We ran BLYP on Sr2AgGa (space group Amm2) (remark: doubtful: it includes the strain energy of another functional's geometry) and found that its ΔH_f is -0.46 eV/atom. When the (100) surface of perovskite LuGaO3 (space group Pnma) (8.3 Å film) is calculated with SOGGA, the E_vac − E_VBM is 6.10 eV. When a neutral Mo vacancy (site 2 of 2) in NbMo5Ir2 (space group P-4m2) (32-atom cell, from the pure elements) is calculated with HSE06 (remark: doubtful: it includes the strain energy of another functional's geometry), the energy of formation is 1.96 eV. We ran r2SCAN on a Zn substitutional on Al (ZnAl) (site 1 of 2) in TiPd4Al3 (space group R-3m) (sublattice concentration 1/12) and found that its electronic DOS in a window of about ±0.4 eV centered on the Fermi energy is 0.482 states/eV per atom. When PdFeOTe (space group P4/nmm) is calculated with r2SCAN, the net magnetization is 0.95 μB/atom. When Au3Cu2Ge (space group P4/mmm) is calculated with r2SCAN, the lattice parameter a is 3.135 Å, the c is 9.598 Å, the D_calc is 13.92 g/cc, the ⟨d_NN⟩ is 2.702 Å and the min. internuclear distance is 2.658 Å. We ran r2SCAN+D3(BJ) on a neutral Ga vacancy (site 1 of 3) in In3Ga3Se5Te (space group P3m1) (48-atom cell) and found that its average outward movement of the atoms coordinating the defect site is -0.542 Å and its greatest distance moved by any host atom is 1.007 Å. We ran TASK on the (100) surface plane of BaRuIrAs2 (space group I-4m2) (t_film = 8.2 Å) and found that its work function is 3.48 eV. When a (001) surface slab of TiTa2W8 (approximately 14 Å thick, indexed in the ordered unit cell, with Mo on the outermost W sites) is calculated with HSE06, the calculated electronic band gap is 0.00 eV. When Sr3Au2Sn4 (space group C2/m) is calculated with PBEsol, the bulk modulus K is 50 GPa. When La4Zn3Si5 (space group P-6m2) is calculated with optB88-vdW, the electronic DOS in a window of about ±0.4 eV centered on the Fermi energy is 0.447 states/eV per atom. When a Ti substitutional on vanadium (Ti_V) (site 5 of 5) in V5O12 (space group P1) (Ti doping level: 20%) is calculated with r2SCAN, the lattice parameter a is 4.857 Å, the cell parameter along the b axis is 5.271 Å, the c is 7.500 Å, the average distance from the dopant site to its 2 nearest neighbors is 1.796 Å and the ΔV/V (per-atom volumes) is 2.345 %. We ran r2SCAN+rVV10+SOC on TaWN2 (space group Cmc21) and found that its electronic DOS in a window of about ±0.4 eV centered on the Fermi energy is 0.385 states/eV per atom. We ran TM on the (110) surface plane of half-Heusler LiGaSi (t_film = 22.6 Å) (remark: doubtful: it includes the strain energy of another functional's geometry) and found that its surface energy σ is 0.97 J m-2. When the (100) surface of Cs2PtF4Cl2 (space group I4/mmm) (13.9 Å film) is calculated with PBEsol, the electron affinity (EA) is 4.75 eV. When the (11-20) surface plane of YPt2Al (space group R-3m) (t_film = 4.3 Å) is calculated with r2SCAN (remark: doubtful), the electronic DOS in a window of about ±0.2 eV centered on the Fermi energy is 0.280 states/eV per atom.